gaseous SnCl3(OiPr), name: trichloro(isopropoxo)tin / B2GP-PLYP-D3(BJ)//ωB97X-D3(BJ) (remark: not checked against measurements) / IE_v: 10.62 eV / vertical EA: 0.90 eV / adiabatic electron affinity EA_ad: 2.22 eV / VDE (anion): 3.52 eV
cubic zinc-blende Al<sub>0.67</sub>Sc<sub>0.33</sub>N with 8.33% of the cations substituted by La, 0 GPa, Al<sub>28</sub>Sc<sub>16</sub>La<sub>4</sub>N<sub>48</sub> quasirandom supercell, single configuration / HSE06 on r2SCAN+rVV10 geometries (remark: this method missed its lab check) / theoretical energy gap (counting any defect levels): 3.45 eV
wurtzite GaN alloyed with Lu at 33.3% of the cation sites, film orientation (0001), -2% biaxial strain, Ga<sub>32</sub>Lu<sub>16</sub>N<sub>48</sub> simulation cell, one quasi-random structure / r2SCAN+rVV10 (remark: not checked against measurements) / cell parameter a: 3.291 Å / cell parameter c: 5.372 Å
B19 WIr, no grain boundaries, completely diffuse surface scattering, orientation average / RPBE + a Boltzmann size-effect model (remark: not checked against measurements; its bulk resistivity comes from a calculation that missed its lab check) / ρ<sub>film</sub> (5 nm, 295 K): 20.2 μΩ·cm / ρ<sub>film</sub> (10 nm, 295 K): 16.1 μΩ·cm / ρ<sub>film</sub> (20 nm, 295 K): 13.9 μΩ·cm / ρ<sub>film</sub> (50 nm, 295 K): 12.7 μΩ·cm
amorphous In-Ga-Zn-O (In:Ga:Zn = 2:1:1), mean spectrum of 8 random O atoms, defect-free, melt-quenched sample 1, broadened by 1 eV, energy scale aligned to the experimental peak of ZnO / r2SCAN with a full core hole (remark: such values missed their lab check; a learned potential made the glass) / O K-edge absorption threshold (taken at a cross-section of 0.25 Mb): 531.69 eV / O K-edge absorption centroid position in the 528–548 eV window: 538.36 eV / O K-edge XANES peak energy (peak 1 of 2): 534.3 eV / O K-edge photoabsorption peak location (no. 2 of 2): 537.9 eV
GaN(0001) with every outermost Ga singly capped (OH:H<sub>2</sub>O = 3:1), following OH → Cl ligand exchange at 2.9 nm⁻², 1.05 nm² supercell / r2SCAN+rVV10 (remark: the polar slab has an unscreened field; the starting surface has a lower form) / vacuum level offset between the modified and unmodified surfaces (modified minus unmodified), referenced to the bulk-like region of the slab: 0.42 eV
As substituting for Si at the Σ7 (321)[-111] symmetric tilt grain boundary in diamond-cubic Si, charge +1, one solute atom per 1.66 nm² / DFT-PBEsol (remark: not checked against measurements; no finite-size charge correction) / min E<sub>seg</sub> vs. substitutional solute in bulk Si (E<sub>seg</sub> < 0: segregation favored): -0.28 eV
oxygen interstitial (O_i) in amorphous Ga-Zn oxide with Ga:Zn = 5:1, site relaxing to a peroxide at q = 0, d(O–Ga) = 2.00 Å and d(O–Zn) = 2.32 Å on the first O, d(O–Ga) = 1.89, 1.93 Å on the second / HISS (remark: a learned potential made the glass; not checked against measurements, and a related check on crystals missed; a single hole may be bound too weakly; one site in one model) / U_eff: -1.68 eV
Al3Y [P63/mmc], Y vacancy / RPBE (remark: the same calculation in r2SCAN missed its lab check on diffusion in compounds) / effective E<sub>f</sub> of the defect in stoichiometric material at 300 °C: 1.61 eV
MoO<sub>2</sub>I<sub>2</sub> + Al(CH<sub>3</sub>)<sub>3</sub> → MoO<sub>2</sub>(CH<sub>3</sub>)I + Al(CH<sub>3</sub>)<sub>2</sub>I (gas-phase ligand exchange) / ωB97X-D3(BJ) / r(Mo–C) for the bond formed in the first product: 2.09 Å / MBO(Mo–C) for the new bond in the first product: 1.06 / Hirshfeld charge q(Mo) in the first product: 0.82 e / Al–I internuclear separation for the new bond in the second-listed product: 2.47 Å / Mayer bond order between the newly bonded Al and I atoms in the second product: 1.13 / Hirshfeld charge of the aluminum atom in the second product: 0.53 e
Rh [Fm-3m], Y on Rh's site / DFT-PBEsol (remark: this method missed its lab check) / isotropic elastic dipole (positive for lattice expansion): 16.4 eV
hydroxylated β-Ga<sub>2</sub>O<sub>3</sub>(010) with 5.8 terminal and 5.8 bridging OH/nm², reaction O-GaMe2* + O → O-GaMe(CH2)* + OH (hydrogen abstraction by a radical; following O-H* + GaMe3 → O-GaMe2* + CH4; the grafted Ga is bonded to one O and one OH of the surface), 1.37 nm² supercell / RPBE//r2SCAN+rVV10 (remark: not checked against measurements; a spin crossing wasn't calculated) / E<sub>a</sub> from the adsorbed state: 0.16 eV / relative energy of the transition state (zero = separated reactants): -0.14 eV